DFT results

Calculations on Si substituting for Ni at the Σ3 (111)[1-10] symmetric tilt grain boundary in fluorite NiSi2 (most stable site, one antisite atom per 0.88 nm²) with DFT (r2SCAN) yield a shortest Si-Si distance from the antisite atom of 2.45 Å, a Bader charge of the Si antisite atom of -0.29 e and a Voronoi volume of the Si antisite atom of 15.8 Å³.